First-principles data

1. aluminium arsenide (AlAs) (#216), in tension along [211], other stresses relaxed: HSE06 on r²SCAN geometries (remark: on a coarse k-mesh that may miss the band edges) band gap at the r2SCAN maximum stress 0.78 eV